First-principles data

compound, symmetry, case, functional, remark, result
TiAl3, R-3m, "neutral Al vacancy (next to 9 Al and 3 Ti), 36-atom cell", DFT-r2SCAN, -, mean outward displacement of first-shell atoms from the defect site -0.005 Å; maximum host-atom displacement 0.080 Å
TiCo2Pt intermetallic, "P4/mmm, tetragonal", "neutral titanium vacancy (VTi), supercell of 32 atoms", r2SCAN+rVV10, -, average DOS within approximately ±0.4 eV of the Fermi level 0.602 states/eV per atom; spin polarization near the Fermi level -80.05 %; total magnetization of the cell 18.17 μ_B; largest single-site spin moment (m_max) 1.679 μ_B
strontium silver fluoride (SrAg6F8), "R-3, rhombohedral", "oxygen-for-fluorine substitution (OF) (7-fold site), 1 out of 24", DFT-HSE06, doubtful: it includes the strain energy of another functional's geometry, ΔE_sub 3.20 eV
LuAu3 intermetallic, -, "(100) surface slab, thickness ≈ 7 Å, Cu substituted for the outermost Au", DFT-PBEsol, -, work function φ 3.90 eV